Computed values

isolated Fe atom adsorbed at the B-type ledge of Cu(111) (triangular microfacet geometry) by transition-state theory on r²SCAN+rVV10 (remark: this method missed its lab check on barriers; the prefactor is assumed, and may be tenfold off; only a scale, as the barrier is under 3 kT) => rate per path of descending the step by exchange (400 °C) 1.3e+11 s⁻¹
a single Sn adatom at a close-packed step of Rh(100) by transition-state theory on PBEsol (remark: the same calculation in r2SCAN+rVV10 missed its lab check on barriers; the prefactor is assumed, and may be tenfold off) => rate per path of descending the step by exchange (25 °C) 3.2e-12 s⁻¹, rate per path of descending the step by exchange (100 °C) 2.1e-07 s⁻¹, rate per path of descending the step by exchange (250 °C) 0.064 s⁻¹, rate per path of descending the step by exchange (400 °C) 70 s⁻¹